Compound & Space group & System & Method & Remark & Result \\
\hline
Hf₃SnO₈ & P2 & - & r2SCAN+D3(BJ)-ATM & doubtful: it includes the strain energy of another functional's geometry & ΔE_f -3.32 eV atom⁻¹ \\
SrLiSF & P4/nmm & - & PET-MAD-S 1.6 (machine-learned potential) & - & frequency of the lowest Γ-point optical mode (negative values denote imaginary frequencies) 106.1 1/cm \\
Sr₂CaFe₃Si₆ & C2/m & - & PBEsol & - & ΔE_f -0.46 eV atom⁻¹ \\
ordered ZnS₀.₂₅Se₀.₇₅ & Cm & - & r²SCAN & - & mean atomic volume 21.9 Å^3/atom \\
PF₃ & Ama2 & under an applied pressure of 1 GPa & SCAN+rVV10 & - & calculated direct band gap 6.212 eV \\
Mg₃SSeTe & Imm2 & - & MACE-MPA-0 (machine-learned potential) & - & mean atomic volume 28.1 Å^3/atom \\
AlB2 & P6/mmm & - & PET-OMat-S (machine-learned potential) & - & frequency of the lowest Γ-point optical mode (negative values denote imaginary frequencies) 292.6 1/cm \\
Pd7Fe & Fm-3m & - & r²SCAN & without LO-TO splitting & highest phonon wavenumber at q = 0 (without LO–TO splitting) 237 1/cm \\